DFT results

We ran r²SCAN on P on the Si site (P$_{Si}$) in 4H-carborundum (P6$_3$mc, #186) (4H structure, charge state +1, at the silicon site coordinated by 4 carbon atoms at 1.88 to 1.89 Å) (remark: such values missed their lab check) and found that its initial-state C 1s binding-energy shift from the perfect crystal (mean over 4 atoms 1.8 Å from the defect's centre) is 1.21 eV.